DFT results

| formula | symmetry | system | theory | remark | VBM depth below vacuum [eV] |
|---|---|---|---|---|---|
| Sb4SSeTe4 | - | v_Te^{0} (site 1 of 4) in a sheet, supercell of 20 atoms | DFT-LDA | doubtful | 4.67 |
| BeTlCl3 | C2/m | (110) surface, 13.5 Å film | TASK | - | 7.43 |